First-principles data

Compound, Theory, Remark, Decadic logarithm of the forward rate coefficient in s⁻¹ at 200 °C, Decadic logarithm of the forward rate coefficient in s⁻¹ at 300 °C, Decadic logarithm of the forward rate coefficient in s⁻¹ at 400 °C, "log10 kb (s⁻¹ per site, unit coverages) at 300 °C"
decomposition of surface-bound Mo(cyclo-CCHCHCHCH) to adsorbed Mo and adsorbed cyclo-CCHCHCHCH on molybdenum (111), harmonic transition-state theory on optB88-vdW//rev-vdW-DF2, the same calculation in rev-vdW-DF2 missed its lab check on barriers; the saddle has no imaginary mode on a rigid slab, 5.0, 6.3, 7.3, 7.9